Calculated properties

ordered InAs0.25P0.75 in P-43m, no. 215
functional: DFT-PBEsol
theoretical gap between filled and empty levels: 0.090 eV